Calculated properties

Task: estimate the scalar-relativistic PBE0 result for the Ni–Sn pair (neutral atoms, isolated) (lowest electronic state found, relative to the separate atoms) (remark: not checked against measurements).
Answer: interaction energy (2.2 Å apart) -1.764 eV